Ca2 Sc3 Se6 [C2/m, monoclinic], at the lattice parameters of Ca2Sc3S6
functional: DFT-PBEsol
bulk modulus: 91 GPa

Ge1 Mg2 Te4 [I-42m, tetragonal], at the lattice parameters of Mg2SiTe4
functional: DFT-PBEsol
bulk modulus: 23 GPa

Ti2Mo5 [I4/mmm]
functional: SevenNet-l3i5 (machine-learned potential)
bulk modulus: 202 GPa

Au1 Cu1 Zn4 [C2/m, monoclinic]
functional: PET-OMAD-S (machine-learned potential)
bulk modulus: 117 GPa

Cd1 O3 Pb1 [R-3, rhombohedral]
functional: SevenNet-0 (machine-learned potential)
bulk modulus: 107 GPa

K2Mg2SbBi [P4mm]
functional: DFT-PBEsol
bulk modulus: 23 GPa

LaAu5 [P6/mmm], on the lattice of PuAu5
functional: PET-OMat-S (machine-learned potential)
bulk modulus: 118 GPa

Ag1 Co1 Cu1 Ni1 [Pmm2, orthorhombic]
functional: MACE-MPA-0 (machine-learned potential)
bulk modulus: 140 GPa

Mo6 Ta5 W1 [Immm, orthorhombic]
functional: EAM (force field)
bulk modulus: 230 GPa

ordered Zr0.25Hf0.75Si0.75Ge0.25 [Pm, monoclinic]
functional: PET-OMat-S (machine-learned potential)
bulk modulus: 141 GPa

ordered Mg0.4Cd0.6Se [I-4m2, tetragonal]
functional: DFT (r2SCAN)
bulk modulus: 51 GPa

Al1 Cu2 Pd1 [P4/mmm, tetragonal]
functional: DFT-PBEsol
bulk modulus: 165 GPa

ordered Cs0.5Rb1.5PF5 [Pmm2, orthorhombic]
functional: hybrid DFT (HSE06)
bulk modulus: 17 GPa

Ag4 Au5 Pd1 [P2/m, monoclinic]
functional: PET-OMat-S (machine-learned potential)
bulk modulus: 115 GPa

Ba2HfO4 [I4/mmm]
functional: DFT (r2SCAN)
bulk modulus: 120 GPa

In1 K2 Sb2 Tl1 [Cm, monoclinic]
functional: DFT-PBEsol
bulk modulus: 20 GPa

Ba1 Ga3 H3 Ra2 Si3 [R3, rhombohedral]
functional: PET-MAD-S 1.6 (machine-learned potential)
bulk modulus: 44 GPa

In5 Ti3 [Cmmm, orthorhombic]
functional: DFT-PBEsol
bulk modulus: 96 GPa

Ag1 As1 Cu2 Te4 [I-42m, tetragonal]
functional: PET-MAD-S 1.6 (machine-learned potential)
bulk modulus: 49 GPa

Cu1 Mg5 Rh1 [P4/mmm, tetragonal], at the lattice parameters of Mg5RhAg
functional: DFT (r2SCAN)
bulk modulus: 51 GPa

FrK2Ag3Sb2 [R-3m], on the lattice of FrRb2Ag3Sb2
functional: PET-MAD-S 1.6 (machine-learned potential)
bulk modulus: 15 GPa

Au5 Cu3 [I4mm, tetragonal]
functional: EAM (force field)
bulk modulus: 146 GPa

Nb2 Ru1 Ta1 W4 [R-3m, rhombohedral]
functional: MACE-MPA-0 (machine-learned potential)
bulk modulus: 281 GPa

Er1 H1 S1 [P-6m2, hexagonal]
functional: SevenNet-l3i5 (machine-learned potential)
bulk modulus: 91 GPa